DFT results

Ru-doped Cu(111)/bcc Ta(110) coincidence interface, substituting on the most compressed Cu site, one solute atom per 0.78 nm², matched at 14:10 surface cells, rotated by 10.2°, Ta strained by 3.1% and -2.7% by r2SCAN meta-GGA (remark: not checked against measurements; an idealized interface, with no sites tried inside the Ta) => segregation energy ΔE_seg from a bulk Cu substitutional site (negative if bound) 0.06 eV
Zn in fcc Cu at the Σ = 11 symmetric tilt boundary, GB plane (113), rotation axis [1-10], replacing copper 1.2 Å from the grain-boundary plane, one solute atom for every 0.85 nm² by r2SCAN meta-GGA (remark: this method missed its lab check) => segregation energy ΔE_seg from a bulk Cu substitutional site (negative if bound) -0.05 eV
Bi at the Cu(111)/TaN(0001) coincidence interface with Ta-terminated WC-type TaN, ground-state interstitial site, one solute per 0.66 nm² of interface, 4:3 surface-cell match, rotation angle 30°, TaN under -0.6% and -0.6% in-plane strain by r2SCAN meta-GGA (remark: not checked against measurements; an idealized interface, with no sites tried inside the TaN) => segregation energy ΔE_seg from a bulk Cu substitutional site (negative if bound) 1.33 eV
Co at the Cu(111)/Ta2N(0001) coincidence interface (trigonal Ta2N, Ta-terminated), 1 solute per 0.72 nm², 13:9 surface unit cell match, twist angle 13.9°, Ta2N strain -1.2% and -1.2% by RPBE (remark: not checked against measurements; an idealized interface, with no sites tried inside the Ta2N) => lowest segregation energy, referenced to a substitutional site in bulk Cu (negative values favour segregation) -0.35 eV
Pt at the Cu(111)/TiN(111) coincidence interface with N-terminated TiN, on the most open Cu position, 1 solute per 0.66 nm², 4:3 surface-cell ratio, 30° in-plane rotation, TiN under -2.4% and -2.4% strain by r2SCAN meta-GGA (remark: not checked against measurements; an idealized interface, with no sites tried inside the TiN) => segregation energy ΔE_seg from a bulk Cu substitutional site (negative if bound) 0.01 eV
Sn at the coincidence interface of Cu(111) with Al-terminated wurtzite AlN(0001), one solute atom per 0.72 nm², matched at 13:9 surface cells, rotated by 13.9°, AlN strained by -2.2% and -2.2% by r2SCAN meta-GGA (remark: not checked against measurements; an idealized interface, with no sites tried inside the AlN) => lowest segregation energy, referenced to a substitutional site in bulk Cu (negative values favour segregation) -0.39 eV
nickel at the coincidence-lattice interface of copper (111) with the (0001) face of β-phase Si3N4, substitution at the most compressed Cu site, coverage one solute per 0.50 nm², 9 and 1 surface cells matched, relative rotation 0°, Si3N4 strained -0.3% and -0.3% by r2SCAN meta-GGA (remark: not checked against measurements; an idealized interface, with no sites tried inside the Si3N4) => segregation energy ΔE_seg from a bulk Cu substitutional site (negative if bound) -0.02 eV
Al at the metal/ceramic-type coincidence boundary joining Cu(111) to the Si-terminated (111) face of 3C-SiC, 1 solute per 0.72 nm², 13:9 surface unit cell match, twist angle 13.9°, SiC strain -1.4% and -1.4% by r2SCAN meta-GGA (remark: not checked against measurements; an idealized interface, with no sites tried inside the SiC) => lowest segregation energy, referenced to a substitutional site in bulk Cu (negative values favour segregation) 0.03 eV